First-principles data

| Compound | Space group | Case | Theory | Remark | Mean electron effective mass [electron masses] | measured |
|---|---|---|---|---|---|---|
| triclinic C6H14F2N2O10Sn2 | P-1 | at a pressure of 1 GPa | r2SCAN+rVV10 | doubtful | 3.00 | - |
| triclinic Sr2S3 | P-1 | - | DFT (r2SCAN) | - | 0.45 | - |
| NaCdI3 | R-3 | +2% biaxial strain in the (0001) plane, other dimensions held | hybrid DFT (HSE06) | - | 0.29 | - |
| orthorhombic CaN6 | Fddd | (100) in-plane biaxial strain of -3.6%, no out-of-plane cell relaxation | LMBJ | - | 1.08 | - |
| orthorhombic C6H3I3 | P212121 | at a pressure of 3 GPa | r2SCAN+D3(BJ) | doubtful: two programs disagree under rVV10 | 1.30 | - |
| monoclinic K2Li4Ac2BiSb3 | Cm | - | DFT (PBEsol) | doubtful | 0.60 | - |
| monoclinic Zn2Si2P3Sb | C2 | - | DFT (PBEsol) | - | 0.26 | - |
| rhombohedral K5HCl4 | R-3m | - | DFT (PBEsol) | - | 0.46 | - |
| orthorhombic osmium tetraphosphide | C2221 | - | r2SCAN+rVV10 | - | 0.34 | - |
| cubic Li9NTe3 | Pm-3m | - | DFT (PBEsol) | - | 0.31 | - |
| tetragonal germanium(IV) sulfide | I-42d | - | MS0 | - | 0.95 | - |
| tetragonal silicon dioxide | I4/m | lattice parameters set to GeO2 values | DFT (PBEsol) | - | 0.37 | SiO2 (amorphous): electron mass 0.5 m_e (film, tunnelling effective mass, thermally grown thin oxide, Fowler-Nordheim tunnelling) |
| orthorhombic KAg2PSe4 | I222 | lattice parameters set to KAu2PSe4 values | DFT (r2SCAN) | doubtful | 0.97 | - |
| ilmenite-type zinc metasilicate | R-3 | - | DFT (PBEsol) | - | 0.34 | - |
| Sr4As2ClBr | Imma | - | OFR2 | - | 0.41 | - |
| trigonal InGa3Al4N8 | P3m1 | - | DFT (r2SCAN) | - | 0.33 | - |
| Hg3BeS4 | Amm2 | - | DFT (r2SCAN) | - | 0.10 | - |
| C34H22S4 | C2/m | at 0.5 GPa | r2SCAN+D3(BJ) | - | 1.76 | - |
| BeTe | F-43m | - | DFT (PBEsol) | - | 0.33 | - |
| orthorhombic InPbI3 | Cmcm | - | DFT (PBEsol) | - | 0.32 | - |
| InPS | C2/m | - | HSE06+D3(BJ) | - | 0.24 | - |
| orthorhombic Al5GaP5As | Pmm2 | under +4.5% shear between [001] and [010] | DFT (PBEsol) | - | 0.32 | - |
| monoclinic Cs2Mg2KTlTe4 | Cm | - | N12 | - | 0.39 | - |
| tetragonal Sr4Li3AgTe4F4 | I-42m | -2% uniaxial deformation along [110] | DFT (r2SCAN) | - | 0.34 | - |
| wurtzite cadmium(II) selenide | P63mc | under +2.25% shear between [0001] and [11-20] | DFT (PBEsol) | - | 0.05 | unstrained CdSe (P63mc): electron mass 0.13 m_e (mean value) |
| hexagonal K2AgCuTe2 | P-6m2 | - | mBEEF | - | 0.11 | - |
| tetragonal CaAl2Te4 | I422 | - | DFT (r2SCAN) | - | 0.30 | - |
| C4H11NO2S | Pmn21 | +2.25% shear strain between [100] and [001] | rVV10 | - | 0.98 | - |
| GaAl4As5 | I-4m2 | +1% uniaxial strain along [110] | r2SCAN+rVV10 | doubtful | 0.32 | - |
| tetragonal ordered Hf0.75Zr0.25O2 | I-42m | - | vdW-DF-cx | - | 0.86 | - |
| cubic CABB | Fm-3m | at a pressure of 4.5 GPa | DFT (LDA) | - | 0.27 | - |
| BAlN2 | Pca21 | +3% biaxial strain in the (001) plane, other dimensions held | TPSS | - | 0.65 | - |